DFT results

## amorphous Al2O3 with 7.2 OH/nm², reaction [C2H5S2]* + MoO2Cl2 → Cl* + [C2H5S2]MoO2Cl at a full inhibitor layer of 1,2-ethanedithiol (bound by ethanedithiol + OH* → C2H5S2* + H2O; 2.7 per nm²), at a gas pressure of 10 Pa, in a 1.11 nm² simulation cell
transition-state theory on rev-vdW-DF2//r2SCAN+rVV10 results
remark: not checked against measurements; an unconfirmed saddle; in the adsorbed product the ligand only bridges to the surface; one patch of a glass that a learned potential made; the slab has a lower form; with estimated vibrations
log10 of the rate constant of the reverse reaction in s⁻¹ at 400 °C: 7.4

## amorphous SiO2 with 4.1 OH/nm², reaction [C4H10O2Si]H* + HfCp(NMe2)3 → [C4H10O2Si]Hf(C5H5)(NMe2)2* + HNMe2 (HfCp(NMe2)3 = (cyclopentadienyl)tris(dimethylamido)hafnium) at a full inhibitor layer of butyltrihydroxysilane (bound by Si(nBu)(OH)3 + H* → SiC4H11O2* + H2O; 2.8 per nm²), less one molecule per cell,, at a gas pressure of 10 Pa, in a 1.45 nm² simulation cell
transition-state theory on optB88-vdW//r2SCAN+rVV10 results
remark: not checked against measurements; one patch of a glass that a learned potential made; the slab has a lower form; with estimated vibrations
log10 of the rate constant of the reverse reaction in s⁻¹ at 250 °C: 6.8
log10 of the fraction of impinging molecules that react at 250 °C: 0.0

## clean tungsten (110) surface, reaction Hf(NEtMe)4 → C12H31HfN4* + H* (by C-H scission; Hf(NEtMe)4 = tetrakis(ethylmethylamido)hafnium) at a full inhibitor layer of butanal (bound by butanal → C4H7O* + ½ H2; 4.0 per nm²), less one molecule per cell,, at a gas pressure of 10 Pa, in a 1.48 nm² simulation cell
transition-state theory on optB88-vdW//r2SCAN+rVV10 results
remark: not checked against measurements; a product has no bond to the surface, and might desorb; with estimated vibrations
log10 of the rate constant of the reverse reaction in s⁻¹ at 250 °C: 7.4

## pristine (110) surface of NiAl, reaction MoO2Cl2 → MoO2Cl* + Cl*, at a gas pressure of 10 Pa, in a 0.92 nm² simulation cell
transition-state theory on optB88-vdW//r2SCAN+rVV10 results
remark: r2SCAN+rVV10 missed its lab check on sticking probabilities; a higher saddle may lie on the way
log10 of the rate constant of the reverse reaction in s⁻¹ at 250 °C: 11.6

## amorphous HfO2 with 6.7 OH/nm², reaction Hf(NEtMe)4 → HfC12H32N4(H)* (in which the surface's O-H bond parts, with what it took from the surface in brackets; Hf(NEtMe)4 = tetrakis(ethylmethylamido)hafnium) at a full inhibitor layer of acetic acid (bound by AcOH + OH* → C2H3O2* + H2O; 6.7 per nm²), less one molecule per cell,, at a gas pressure of 10 Pa, in a 1.19 nm² simulation cell
transition-state theory on optB88-vdW//r2SCAN+rVV10 results
remark: not checked against measurements; one patch of a glass that a learned potential made; with estimated vibrations
log10 of the rate constant of the reverse reaction in s⁻¹ at 250 °C: -2.2

## bare TiN(100), reaction RuO4 → RuO3* + O* at a full inhibitor layer of butanethiol (bound by BuSH → C4H9S* + ½ H2; 5.6 per nm²), less one molecule per cell,, 1.78 nm² cell, gas at 10 Pa
transition-state theory on r2SCAN+rVV10 results
remark: not checked against measurements; from a constrained structure, not a true saddle; its electronic state is in doubt; the inhibitors move aside, over an unknown barrier; the reference layer relaxed to a lower form; the top may be a constrained point on the way into the layer; with estimated vibrations
log10 of the rate constant of the reverse reaction in s⁻¹ at 250 °C: -34.0
log10 of the fraction of impinging molecules that react at 250 °C: -0.7

## clean copper (111) surface, reaction Hf(OiPr)4 → Hf(OiPr)3* + OiPr* (Hf(OiPr)4 = tetraisopropoxohafnium) at a full inhibitor layer of acetylacetone (enol) (bound by Hacac → C5H7O2* + ½ H2; 2.7 per nm²), at a gas pressure of 10 Pa, in a 1.48 nm² simulation cell
transition-state theory on r2SCAN+rVV10 results
remark: not checked against measurements; a product has no bond to the surface, and might desorb; an unconfirmed saddle; includes a rearrangement of the surface; the inhibitors move aside, over an unknown barrier; with estimated vibrations
log10 of the rate constant of the reverse reaction in s⁻¹ at 250 °C: 0.3

## amorphous Si3N4 with 4.3 NH2 and 4.3 NH per nm², reaction N-H* + Mo(NMe2)4 → N-Mo(NMe2)3* + HNMe2 (Mo(NMe2)4 = tetrakis(dimethylamido)molybdenum) at a full inhibitor layer of acetylacetone (enol) (bound by Hacac + NH2* → C5H7O2* + NH3; 3.4 per nm²), less one molecule per cell,, 1.16 nm² cell, gas at 10 Pa
transition-state theory on r2SCAN+rVV10 results
remark: not checked against measurements; its edge-sharing tetrahedra may be unusually reactive; its electronic state is in doubt; one patch of a glass that a learned potential made; the slab has a lower form; with estimated vibrations
log10 of the rate constant of the reverse reaction in s⁻¹ at 250 °C: 2.6

## clean molybdenum (110) surface, reaction MoOCl4 → MoCl4* + O* at a full inhibitor layer of 3-hexyne (bound by hexyne → C6H9* + ½ H2; 3.3 per nm²), at a gas pressure of 10 Pa, in a 1.54 nm² simulation cell
transition-state theory on r2SCAN+rVV10 results
remark: not checked against measurements; from a constrained structure, not a true saddle; with estimated vibrations
log10 of the rate constant of the reverse reaction in s⁻¹ at 400 °C: 10.3

## 4H-SiC(0001), with one H on each top Si atom, reaction Si-H* + HfCl4 → Si-Cl* + HfHCl3, 0.98 nm² cell, gas at 10 Pa
transition-state theory on optB88-vdW//r2SCAN+rVV10 results
remark: r2SCAN+rVV10 missed its lab check on sticking probabilities; on the hexagonally stacked one of this polytype's two terraces; other bonds change too
log10 of the rate constant of the reverse reaction in s⁻¹ at 250 °C: 9.1

## clean ruthenium (0001) surface, reaction Ru(EtCp)2 → C14H17Ru* + H* (by C-H scission; Ru(EtCp)2 = bis(ethylcyclopentadienyl)ruthenium) at a full inhibitor layer of 1,2-ethanedithiol (bound by ethanedithiol → C2H5S2* + ½ H2; 3.2 per nm²), at a gas pressure of 10 Pa, in a 1.57 nm² simulation cell
transition-state theory on r2SCAN+rVV10 results
remark: not checked against measurements; other bonds change too; the inhibitors move aside, over an unknown barrier; with estimated vibrations
log10 of the rate constant of the reverse reaction in s⁻¹ at 250 °C: 10.5

## clean cobalt (0001) surface, reaction H2 → H* + H*, at a gas pressure of 10 Pa, in a 0.84 nm² simulation cell
transition-state theory on rev-vdW-DF2//r2SCAN+rVV10 results
remark: r2SCAN+rVV10 missed its lab check on barriers
log10 of the rate constant of the reverse reaction in s⁻¹ at 250 °C: 7.7
log10 of the fraction of impinging molecules that react at 250 °C: 0.0

## amorphous MoO3 with 4.1 OH per nm² (a model of molybdenum's native oxide), reaction O-H* + Ru(dmbd)(CO)3 → O-Ru(CO)3(dmbd·H)* (Ru(dmbd)(CO)3 = tricarbonyl(2,3-dimethylbutadiene)ruthenium), 1.46 nm² cell, gas at 10 Pa
transition-state theory on HSE06-D3(BJ)//r2SCAN+rVV10 results
remark: r2SCAN+rVV10 missed its lab check on sticking probabilities; a lower path may exist; a structure isn't fully relaxed; its electronic state is in doubt; one patch of a glass that a learned potential made; the path was followed in a higher electronic state
log10 of the rate constant of the reverse reaction in s⁻¹ at 250 °C: 6.1

## clean C54-TiSi2(001), reaction Mo(CO)6 → Mo(CO)5* + CO* (with further changes of bonds), at a gas pressure of 10 Pa, in a 1.57 nm² simulation cell
transition-state theory on r2SCAN+rVV10 results
remark: this method missed its lab check on sticking probabilities; other bonds change too; the slab has a lower form
log10 of the rate constant of the reverse reaction in s⁻¹ at 250 °C: 5.6

## OH-terminated disordered RuO2 layer on Ru(0001) at 3.8 OH/nm², modelling native ruthenium oxide, reaction Ru(EtCp)2 → C14H17Ru* + H* (by C-H scission, on the surface's metal atoms; Ru(EtCp)2 = bis(ethylcyclopentadienyl)ruthenium) at a full inhibitor layer of (dimethylamino)trimethylsilane (bound by SiMe3(NMe2) + H* → SiC3H9* + C2H7N; 2.5 per nm²), less one molecule per cell,, at a gas pressure of 10 Pa, in a 1.57 nm² simulation cell
transition-state theory on rev-vdW-DF2//r2SCAN+rVV10 results
remark: not checked against measurements; from a constrained structure, not a true saddle; its electronic state is in doubt; one patch of a glass that a learned potential made; other bonds change too; with estimated vibrations
log10 of the rate constant of the reverse reaction in s⁻¹ at 250 °C: 12.3

## amorphous Ta2O5 with 4.7 OH/nm², reaction O-H* + MoOCl4 → O-MoOCl3* + HCl, at a gas pressure of 10 Pa, in a 1.27 nm² simulation cell
transition-state theory on ωB97M-V//r2SCAN+rVV10 results
remark: r2SCAN+rVV10 missed its lab check on sticking probabilities; a lower path may exist; a proton moves first, over the path's highest saddle; one patch of a glass that a learned potential made; other bonds change too; the slab has a lower form
log10 of the rate constant of the reverse reaction in s⁻¹ at 250 °C: 5.7
log10 of the fraction of impinging molecules that react at 250 °C: 0.0